1. InGaB3As5 (Cm): LDA (remark: doubtful: it includes the strain energy of another functional's geometry) energy of mixing from InGa4As5 and InB4As5 in the Imm2 structure 56.77 meV/atom